Calculated properties

Formula & Space group & System & Theory & Remark & Result \\
\hline
Al(CH3)2Cl2* fragmentation step giving Al(CH3)Cl2* + CH3* on a NiAl(110) slab with an Al/Ni mixed termination & - & - & RPBE//rev-vdW-DF2 & an earlier saddle may be higher; only an estimate, as no saddle converged & activation barrier relative to the adsorbed reactant 0.86 eV \\
homogeneous gas-phase silylation step Hf(CH3O)4 + SiH4 → Hf(CH3O)3(SiH3) + CH3OH & - & - & r²SCAN-D4//ωB97X-D3(BJ) & not checked against measurements & 298 K reaction enthalpy 158.1 kJ mol⁻¹ \\
bare TiN(100) & - & WCl5 adsorbed on a full inhibitor layer of bis(dimethylamino)dimethylsilane (bound by SiMe2(NMe2)2 → SiC4H12N* + C2H6N*; 1.1 per nm²), less one molecule per cell,, 1.78 nm² cell & rev-vdW-DF2//r²SCAN+rVV10 & not checked against measurements; its electronic state is in doubt & molecular adsorption energy (negative if bound) -5.43 eV \\
wurtzite AlN(0001) slab between two IrAl(110) contacts held at equal potential & - & 8-cation-layer film, IrAl electrodes (CsCl structure) strained to the film's lattice, monodomain, sharp interfaces & r²SCAN+rVV10 & not checked against measurements & mean out-of-plane polar cation–anion displacement δ_z in the bulk crystal 0.59 Å \\
the reaction SiH2I2* → SiH2I* + I* on Si-terminated ZrSi2(021) (axes c < a < b) & - & - & harmonic transition-state theory on rev-vdW-DF2 & this method missed its lab check on barriers & log10 of the forward rate constant in s⁻¹ at 200 °C 12.1; log10 of the forward rate constant in s⁻¹ at 300 °C 12.1; log10 of the forward rate constant in s⁻¹ at 400 °C 12.0; log10(k_rev/s⁻¹) at 300 °C, per site at unit coverages -3.1; log10 of the reactive sticking coefficient at 300 °C 0.0 \\
single Pt atom on unsupported single-vacancy (SV) graphene, one C removed and the 3 vacancy-edge atoms exchanged for N & - & - & r²SCAN+rVV10 & this method missed its lab check & depth of the deepest binding site below the free-atom energy (positive if bound) 3.34 eV; transition-state energy relative to the isolated atom, for passage through the sheet -0.95 eV; most favourable site energy per Pt atom relative to bulk Pt 2.77 eV; energy of the penetration transition state referenced to bulk Pt 5.16 eV; ΔE at the most stable site, relative to an adatom on the defect-free sheet -1.59 eV; energy difference between the penetration transition state and an adatom on the pristine sheet, positive if the transition state is higher 0.80 eV \\
CH3NH adsorbed on Al3Sc(111) exposing both Al and Sc atoms & - & - & r²SCAN+rVV10//rev-vdW-DF2 & the same calculation in rev-vdW-DF2 missed its lab check & E_form (ref. CH4(g), NH3(g), H2(g)) 0.06 eV \\
B1-phase Al0.75Sc0.25N with Y occupying 16.7% of cation sites & - & zero external stress, random alloy modelled by one Al28Sc12Y8N48 SQS & r2SCAN & not checked against measurements & a-axis lattice constant 4.352 Å \\
amorphous In-Ga-Zn oxide (In:Ga:Zn = 1:1:4) & - & O atom (bonded to 1 In, 1 Ga and 1 Zn; 2.85 Å from the defect) at an O vacancy holding two H (charge 0; as two H on metals; the missing O was bonded to 1 In and 3 Zn; nearest metals Zn at 1.9 Å, Zn at 2.1 Å, Zn at 2.3 Å, In at 2.6 Å and Zn at 3.1 Å) & LAK on r²SCAN geometries & such values missed their lab check; a learned potential made the glass & ¹⁷O quadrupole coupling C_Q (eQV_zz/h) 4.00 MHz \\
one Y atom on a suspended graphene membrane with a four-atom pore made by removing one C and the three atoms bonded to it & - & - & rev-vdW-DF2 on r²SCAN+rVV10 geometries & not checked against measurements; a trap on the path costs more to leave; leaving the opening costs more & penetration barrier through the sheet from the landing site 0.12 eV \\
Si(111):Cl (one Cl per top Si atom) after 7.8 nm⁻² of the Cl is displaced by F & - & reaction Cl(surface) + HF(g) → F(surface) + HCl(g), 1.15 nm² surface cell & RPBE//r²SCAN+rVV10 & r2SCAN+rVV10 missed its lab check on metals & mean differential reaction energy over the range from zero to this coverage -0.27 eV; mean energy of reaction for raising the coverage from 5.2 per nm² to this value -0.21 eV \\
reaction Al(C2H5)2(hfac)* → Al(C2H5)2* + hfac* on Al-terminated θ-CuAl2(001) & - & hfac: hexafluoroacetylacetonate & optB88-vdW//rev-vdW-DF2 & this method puts whole depositions too far uphill; the surface itself rearranges & Δ_rE for separately adsorbed species 0.31 eV \\
gas-phase dissociative electron attachment e⁻ + Hguan → guan + H⁻ & - & parent molecule: N,N'-diisopropyl-N'',N''-dimethylguanidine, guan: the neutral radical of the N,N'-diisopropyl-2-dimethylamidoguanidinato ligand & ωB97M-V//ωB97X-D3(BJ) & not checked against measurements & reaction threshold energy from thermochemistry at 0 K 3.37 eV \\
gaseous Mo(NtBu)2(OH) & - & name: bis(tert-butylimido)(hydroxo)molybdenum & ωB97M-V//ωB97X-D3(BJ) & - & E(cation//cation) − E(cation//neutral) -0.48 eV; E(anion, optimized) − E(anion, neutral geometry) -0.15 eV \\
α-quartz SiO2 & P3221 & Ge on Si's site next to N on O's site, charge -1, atom: O with 1 Si at 1.60 Å and 1 Ge at 1.79 Å, 1.8 Å from the defect & PBEsol ΔSCF on r²SCAN geometries & such values missed their lab check & O 1s XPS chemical shift relative to the defect-free host -1.73 eV \\
MoS2 nanosheet one layer thick, carrying 8.6 O adatoms per square nanometre & - & reaction 1/2 O2(g) → O(surface), 1.40 nm² surface cell & HSE06//r²SCAN+rVV10 & not checked against measurements; a rebuilt layer, which a real surface needn't reach & mean differential reaction energy over the range from zero to this coverage -0.97 eV; mean energy of reaction for raising the coverage from 5.7 per nm² to this value -1.38 eV \\
C + Bi system (two neutral atoms in free space) & - & spin-polarized (unrestricted), lowest state found & scalar-relativistic r²SCAN & - & difference between the numbers of majority- and minority-spin electrons at 1.1 Å 1; difference between the numbers of majority- and minority-spin electrons at 1.2 Å 1; difference between the numbers of majority- and minority-spin electrons at 1.3 Å 1; difference between the numbers of majority- and minority-spin electrons at 1.4 Å 1; difference between the numbers of majority- and minority-spin electrons at 1.5 Å 1; difference between the numbers of majority- and minority-spin electrons at 1.6 Å 1 \\
interstitial W atom located within the sheet of suspended single-layer Janus 2H-WSSe & - & - & dielectric-dependent range-separated hybrid r²SCAN & a further charge may be stable & maximum stable defect charge q_max 1 e; minimum stable charge state -2 e \\
β-trisilicon tetranitride & P6_3/m & magnesium substituting for silicon adjacent to oxygen substituting for nitrogen, charge 0, spin 1/2, on the N site with 3 Si at a mean 1.74 Å, about C1 symmetry, nucleus: Mg with 3 N at 1.91 to 2.00 Å and 1 O at 1.96 Å, part of the defect, 2.0 Å from the atom with the most spin & HSE06 & the isotropic part lacks core polarization & ²⁵Mg A-tensor eigenvalue closest to zero 2.77 MHz; ²⁵Mg HFC principal component A_ii (middle in magnitude) 3.20 MHz; largest-magnitude principal value of the ²⁵Mg hyperfine tensor 3.40 MHz \\
vacant Si site at the Ca-terminated (010) facet of CaSi (structure type CrB) & - & ideal surface with the energetically preferred termination & RPBE & not checked against measurements; uses lower magnetic states in which it wasn't relaxed & E_f^eff at 300 °C (relative to stoichiometric bulk) 1.02 eV \\
indium gallium zinc oxide (InGaZnO4) & P2/m & fluorine in an interstitial position, Ga and Zn ordered in rows, charge 0, spin 1/2, about Cs symmetry, nucleus: F with 2 Zn at 1.93 Å and 1 Ga at 2.03 Å, part of the defect, 2.31 Å from the atom with the most spin & HSE06 & in a test radical the isotropic part was over 25% off the all-electron value & isotropic part of the fluorine-19 hyperfine coupling 94.0 MHz; anisotropic ¹⁹F hyperfine constant b (A∥ = a + 2b) 57.7 MHz \\
the gas-phase dissociative ionization e⁻ + SnH3I → SnH3⁺ + I + 2 e⁻ & - & - & CCSD(T)//ωB97X-D3(BJ) & not checked against measurements & reaction threshold energy from thermochemistry at 0 K 10.34 eV \\
bare (110)-oriented molybdenum surface & - & N atom (in C8H24N4Ta; bonded to 2 C and Ta; one of 2 alike) of reacted Ta(NMe2)5 (split into C8H24N4Ta (on Mo) and C2H6N (on Mo)), surface coverage 0.89 nm⁻² & RPBE ΔSCF on r²SCAN+rVV10 geometries & its lab check passed, but had no case like this; other products may be lower; the hole is probably overscreened in this small cell; a charge-transfer final state, so the main line may lie higher & E_B(N 1s) (E_F = 0, calibrated to one experimental line) 398.06 eV \\
the gas-phase abstraction Zn(C2H5)2 + OH → Zn(C2H4)(C2H5) + H2O & - & - & ωB97X-D3(BJ) & - & charge on Zn in the first product from Hirshfeld population analysis 0.46 e; new O–H bond length in the second product 0.96 Å; Mayer bond order of the new O-H bond in the second product 1.00; charge on the oxygen centre in the second product by Hirshfeld partitioning -0.33 e \\